Simulation summary

crystal & theory & remark & result \\
\hline
the reaction CCHCHCHC* → CHCHCHC* + C* on Ru(10-11) & optB88-vdW//rev-vdW-DF2 & the same calculation in rev-vdW-DF2 missed its lab check & activation energy from the adsorbed reactant 1.33 eV \\
BHBr$_2$(a) → BBr$_2$(a) + H(a) on the Mo(110) facet & rev-vdW-DF2 & this method missed its lab check; only an estimate, as no saddle converged; a reactant or product has no intact minimum; further bonds break past the saddle & activation energy from the adsorbed reactant 0.52 eV; E$_{TS}$ relative to the gas-phase reactant -2.25 eV \\